First-principles data

| compound | symmetry | case | theory | remark | surface formation energy [J m-2] | measured |
|---|---|---|---|---|---|---|
| orthorhombic Cd4ZnS3Se2 (100) surface | Imm2, orthorhombic | 6.2 Å thick | optB86b-vdW | doubtful: it includes the strain energy of another functional's geometry | 0.5 | - |
| orthorhombic magnesium hafnium oxide MgHf2O5 (001) surface | Cmcm, orthorhombic | 15.5 Å thick | DFT (PBEsol) | - | 1.8 | - |
| epsilon-Cu3Sb (100) surface | Pmmn, orthorhombic | 6.4 Å thick | r2SCAN meta-GGA | - | 0.7 | - |
| orthorhombic Ta-Mo compound TaMo4 (010) surface | Fmmm, orthorhombic | 8.9 Å thick | DFT (PBE) | doubtful: it includes the strain energy of another functional's geometry | 2.7 | - |
| monoclinic aluminum tantalum oxide AlTaO4 (001) surface | C2/m, monoclinic | 12.3 Å thick | MACE-MPA-0 (machine-learned potential) | - | 0.8 | - |
| zinc-blende ZnTe (110) surface | - | 10.6 Å thick | DFT-LDA | - | 0.4 | surface energy = 0.56 J/m² ((110) face, fracture energy, fracture experiments) |
| 2H-AlN (10-10) surface | - | 5.4 Å thick | MACE-MPA-0 (machine-learned potential) | - | 1.9 | - |
| tetragonal cobalt hafnium silicide Co2HfSi2 (100) surface | I4/mmm, tetragonal | 7.4 Å thick | SevenNet-l3i5 (machine-learned potential) | - | 2.1 | - |
| orthorhombic magnesium cadmium zinc oxide MgCdZn2O4 (010) surface | Amm2, orthorhombic | 7.9 Å thick | DFT (PBEsol) | - | 2.5 | - |
| orthorhombic Ir-In compound IrIn2 (010) surface | Fddd, orthorhombic | 5.0 Å thick | DFT (PBE) | - | 0.9 | - |
| tetragonal Pb3SSeTe (100) surface | I4mm, tetragonal | 4.4 Å thick | DFT (PBEsol) | - | 0.2 | - |
| orthorhombic Li-Mg compound Li2Mg (100) surface | Cmcm, orthorhombic | 12.2 Å thick | DFT (PBEsol) | doubtful: it includes the strain energy of another functional's geometry | 0.6 | - |
| orthorhombic Nb-Mo compound NbMo (100) surface | Cmmm, orthorhombic | 12.9 Å thick | DFT-LDA | doubtful: it includes the strain energy of another functional's geometry | 3.7 | - |
| orthorhombic LaGaO3 | Pnma | (100) surface, 11.0 Å film | DFT (PBEsol) | - | 1.2 | - |
| tetragonal BaCdSbF (100) surface | P4/nmm, tetragonal | 9.3 Å thick | DFT (PBE) | - | 0.5 | - |
| cubic CoSe2 | Pa-3 | (001) surface, 5.8 Å film | PET-OMat-S (machine-learned potential) | - | 0.3 | - |
| chalcopyrite AgAlSe2 (110) surface | - | 4.3 Å thick | DFT (PBE) | - | 0.3 | - |
| chalcopyrite CuGaSe2 (110) surface | - | 7.8 Å thick | PET-OMAD-S (machine-learned potential) | - | 0.4 | - |
| zinc-blende InSb | F-43m | (110) surface, 9.4 Å film | PET-MAD-S 1.6 (machine-learned potential) | - | 0.5 | - |
| orthorhombic lithium palladium oxide Li2PdO2 (010) surface | Immm, orthorhombic | 3.8 Å thick | SevenNet-l3i5 (machine-learned potential) | - | 0.6 | - |
| In2AlAs3 | I-4m2 | (100) surface, 6.3 Å film | DFT (PBEsol) | - | 0.7 | - |
| monoclinic Ge5STe4 (010) surface | Cm, monoclinic | 4.1 Å thick | DFT (PBEsol) | doubtful: it includes the strain energy of another functional's geometry | 0.3 | - |
| YAgTe2 | P-421m | (100) surface, 6.9 Å film | MACE-MPA-0 (machine-learned potential) | - | 0.3 | - |
| orthorhombic nickel silicide NiSi (010) surface | Pmmn, orthorhombic | 16.4 Å thick | DFT-LDA | doubtful: it includes the strain energy of another functional's geometry | 2.0 | - |